According to HSE06, a (100) slab of Bi4 Sc5 Sn1 (space group I4/m) (d_slab = 9.4 Å) has a WF of 4.44 eV.
According to HISS, a (11-20) slab of Ag1 Ca1 F3 (space group R3c) (d_slab = 11.9 Å) has an ionisation energy of 7.74 eV.